First-principles data

We ran r²SCAN on r²SCAN+rVV10 geometries on a Ru atom (in C10H9Ru; bonded to 8 C, and to 3 Ru of the surface) of reacted RuCp2 (split into C10H9Ru (on Ru) and H (on Ru)) on Ru(0001) (clean surface) (adsorbate coverage of 0.99 per nm²) (remark: other products may be lower) and found that its ground-state q_Bader(Ru) is 0.47 e, its Bader charge on core-ionised Ru, counting the hole's positive charge is 0.15 e and its change in adsorbate Bader electron population from the ground state to the core-hole state (overestimates electron transfer) is 1.00.